ordinary carbon-carbon bond near the boundary between SiO2 and the polar faces of the 4H polytype of SiC (model 4), 1.1 Å into the 4H-SiC from interface 1, the Si face, (0001), of 4H-SiC against SiO2, total charge +1, reaction: among the atoms of C-H-C, a step that breaks C-H and forms C-C and O-H by r2SCAN + harmonic transition-state theory (remark: one path at one site in one model; a more direct path may be much lower; only H's modes are counted; no tunnelling; not checked against measurements) => H/D KIE for the forward step at 125 °C 2.7, H/D KIE for the forward step at 400 °C 2.0
an O vacancy near the interface of amorphous SiO2 on amorphous InGaZnO4, 0.8 Å into the amorphous InGaZnO4 from interface 1, total charge +2, reaction: among the atoms of H in the O vacancy + H on a nearby anion, a step that breaks In-O, Zn-O, Zn-O, O-H and Si-H and forms Ga-O, In-O, Zn-O, O-H and Si-H by r2SCAN + harmonic transition-state theory (remark: one path at one site in one model; a more direct path may be much lower; more than one step, with one saddle converged; the reactants have a lower arrangement; only H's modes are counted; no tunnelling; not checked against measurements) => H/D KIE for the forward step at 125 °C 1.2, H/D KIE for the forward step at 400 °C 1.2
near-interfacial V_O in an amorphous HfO2/InGaZnO4 bilayer, both layers amorphous, 0.0 Å into the amorphous HfO2 from interface 1, total charge +2, reaction: H in the O vacancy + H on a nearby anion → the vacancy + H2 by r2SCAN + harmonic transition-state theory (remark: one path at one site in one model; may include a change elsewhere in the stack; only H's modes are counted; no tunnelling; not checked against measurements) => H/D KIE for the forward step at 125 °C 2.5, H/D KIE for the forward step at 400 °C 1.9
a Si dangling bond (backed by two Si and one O) near the interface of SiO2 on Si(001), 1.2 Å into the Si from interface 1, total charge -1, reaction: Si-H → H in one of that atom's back bonds by r2SCAN + harmonic transition-state theory (remark: one path at one site in one model; a carrier stays in the bands, so the reacting atoms have another charge; only H's modes are counted; no tunnelling; the same calculation in HSE06 missed its lab check) => H/D KIE for the forward step at 125 °C 1.8, H/D KIE for the forward step at 400 °C 1.6
regular network O atom close to the interface of amorphous Al2O3 on amorphous In3GaZn2O8, 5.2 Å into the amorphous Al2O3 from interface 1, total charge +1, reaction: O-H → H on another O, sought towards the channel's middle by r2SCAN + harmonic transition-state theory (remark: one path at one site in one model; only H's modes are counted; no tunnelling; not checked against measurements) => H/D KIE for the forward step at 125 °C 3.3, H/D KIE for the forward step at 400 °C 2.2, hydrogen/deuterium rate ratio of the back reaction at 125 °C 3.3, hydrogen/deuterium rate ratio of the back reaction at 400 °C 2.2
Si dangling bond (back-bonded to two Ge and one Si) near the HfO2/SiO2/Si0.75Ge0.25(001) interface with Si0.75Ge0.25 strained to Si, 0.6 Å into the Si0.75Ge0.25 from interface 4, the lower (001) face of Si0.75Ge0.25 against SiO2, total charge +1, reaction: Si-H + H in a bond of the channel → bare Si + H2 by r2SCAN + harmonic transition-state theory (remark: one path at one site in one model; a lower spin state wasn't relaxed; only H's modes are counted; no tunnelling; the same calculation in HSE06 missed its lab check) => H/D KIE for the forward step at 125 °C 2.2, H/D KIE for the forward step at 400 °C 1.7, hydrogen/deuterium rate ratio of the back reaction at 125 °C 2.5, hydrogen/deuterium rate ratio of the back reaction at 400 °C 2.2